Formula	Space group	System	Functional	Result
AgCuGaBS4	I-4	-	a fit to the RPA's screening (on r2SCAN's bands)	range-separation parameter of the model dielectric function 1.34 Å⁻¹
(100)-oriented AgTe3 surface	Im-3m	-	r2SCAN+rVV10	γ_surf 0.37 J/m²
Li2HgBr4	Fd-3m	-	HSE06	calculated minimum direct energy gap 2.87 eV; calculated Eg^SOC 2.71 eV
Bi10Ge4O23	P1	-	r²SCAN	heat of formation -1.48 eV per atom
LaNiIn4	Cmcm	-	r²SCAN	total magnetic moment per atom 0.00 μB per atom
Ba10Bi4O3	I4/mmm	-	r2SCAN+rVV10	calculated energy band gap 0.00 eV
TaSeI	C2/m	-	vdW-DF-cx	total magnetic moment per atom 0.00 μB per atom
(010)-oriented HfNiCu2 surface	Pmmn	nonmagnetic calculation	r²SCAN	vacuum work function 4.55 eV
Ag2BiO4	C2/c	-	r²SCAN	total magnetic moment per atom 0.00 μB per atom
RbSc2Hf5N8	R-3m	-	LDA	atomic volume 12.0 A^3/atom
NiAs2O6	P-31m	-	r2SCAN+U	bulk modulus B0 175 GPa
Sc2Mg2Zr4Nb2Al9	R-3m	-	r²SCAN	bulk modulus B0 107 GPa